First-principles data

AuBr(001) with a tetragonal GeO2(110) overlayer, fit 2 / r2SCAN+rVV10 with HSE06 band edges / valence band offset ΔEv (positive if lower in AuBr) -3.28 eV / conduction band offset ΔEc (positive if lower in AuBr) -2.03 eV
MgSe2(100) with a CdTe(100) overlayer / r2SCAN+rVV10 with HSE06 band edges / valence band offset ΔEv (positive if lower in MgSe2) 0.369 eV / conduction band offset ΔEc (positive if lower in MgSe2) -1.01 eV
SrZnO2(001) with a MgF2(110) overlayer / r2SCAN+rVV10 with HSE06 band edges / valence band offset ΔEv (positive if lower in SrZnO2) -3.78 eV / conduction band offset ΔEc (positive if lower in SrZnO2) 2.00 eV
Fm-3m Xe(100) on R-3m Ba2NF(10-14) / r2SCAN+rVV10 with HSE06 band edges / valence band offset ΔEv (positive if lower in Ba2NF) -5.35 eV / conduction band offset ΔEc (positive if lower in Ba2NF) -0.217 eV